First-principles data

compound & symmetry & method & density of states within about 0.2 eV of the Fermi level [states/eV per atom] \\
\hline
tetragonal Cu8Ru & I4/mmm, #139 & WC & 0.661 \\